First-principles data

## NbPt<sub>12</sub>Ga<sub>3</sub> (P4/mmm, no. 123)
r2SCAN meta-GGA results
mean net atomic charge of Nb from Bader analysis: 1.77 e
mean net atomic charge of Pt from Bader analysis: -0.39 e
mean net atomic charge of Ga from Bader analysis: 0.97 e

## Zr<sub>5</sub>Fe<sub>3</sub> (P4/mmm, no. 123)
r2SCAN meta-GGA results
mean net atomic charge of Zr from Bader analysis: 0.80 e
mean net atomic charge of Fe from Bader analysis: -1.33 e

## NiCuSn (P42/mmc)
r2SCAN meta-GGA results
mean net atomic charge of Ni from Bader analysis: -0.34 e
mean net atomic charge of Cu from Bader analysis: -0.06 e
mean net atomic charge of Sn from Bader analysis: 0.40 e

## LaOs<sub>4</sub>B<sub>4</sub> (P4<sub>2</sub>/n, no. 86)
r2SCAN meta-GGA results
mean net atomic charge of La from Bader analysis: 1.64 e
mean net atomic charge of Os from Bader analysis: -0.24 e
mean net atomic charge of B from Bader analysis: -0.18 e

## BaIrSnGe2 (I4mm)
r2SCAN meta-GGA results
mean net atomic charge of Ba from Bader analysis: 1.24 e
mean net atomic charge of Ir from Bader analysis: -1.09 e
mean net atomic charge of Sn from Bader analysis: 0.02 e
mean net atomic charge of Ge from Bader analysis: -0.08 e

## SrPdGeSi<sub>2</sub> (I4mm, no. 107)
r2SCAN meta-GGA results
mean net atomic charge of Sr from Bader analysis: 1.39 e
mean net atomic charge of Pd from Bader analysis: -1.09 e
mean net atomic charge of Ge from Bader analysis: -0.51 e
mean net atomic charge of Si from Bader analysis: 0.11 e

## Sr<sub>2</sub>Mg<sub>2</sub>Ag<sub>15</sub> (R-3m, no. 166)
r2SCAN meta-GGA results
mean net atomic charge of Sr from Bader analysis: 1.42 e
mean net atomic charge of Mg from Bader analysis: 1.36 e
mean net atomic charge of Ag from Bader analysis: -0.37 e

## Cs2Hg2UBr6 (C2/m)
r²SCAN+rVV10 results
mean net atomic charge of Cs from Bader analysis: 0.85 e
mean net atomic charge of Hg from Bader analysis: -0.02 e
mean net atomic charge of U from Bader analysis: 2.22 e
mean net atomic charge of Br from Bader analysis: -0.65 e